B4Cr2Ti [Immm] / r2SCAN / atomic volume 9 Å³/atom